Simulation summary

SrMg14CoO16 (Pmmm)
functional: r2SCAN+U
mean atomic volume: 9.9 Å³ per atom

Pb2O(SeO4) (C2/m, no. 12)
functional: r2SCAN shifted to the HSE06 gap
real part of the refractive index at 589 nm with the electric field 46° off the a axis: 2.04
n (E ∥ b, λ = 589 nm): 2.06
n at 589 nm along the indicatrix axis 21° from the crystallographic c axis: 2.12

Ba3Pd4As4 (C2/m)
functional: r²SCAN
Im ε_inter at ħω = 3 eV: 7.8
Im ε_inter at ħω = 5 eV: 7.2

Rb3CeU2S6 (C2/m)
functional: r2SCAN+rVV10
hole mass along the a-axis: 1.8 m_e
mh* (∥ b): 1.8 m_e
mh* (⊥ ab plane): 42 m_e

CsCe2Se5 (Cmcm, no. 63)
functional: r2SCAN+rVV10
Fermi-level DOS projected onto Ce 5d orbitals (per eV per Ce atom): 0.023
Fermi-level DOS projected onto Ce 4f orbitals (per eV per Ce atom): 3.99
Fermi-level DOS projected onto Se 4p orbitals (per eV per Se atom): 0.015

MgScAlO4 (Imma)
functional: r²SCAN
average electron effective mass: 1.10 m_e

SrAlSn3 (C2/m, no. 12)
functional: r²SCAN
size of the Al NMR quadrupolar coupling CQ: 5.62 MHz
frequency of the uppermost Al NQR line: 1.68 MHz

LiSrMgSn2 (I-4m2)
functional: r²SCAN
electric field gradient Vzz at Sn: 9.16 ×10²¹ V/m²
ηQ(Sn): 0.16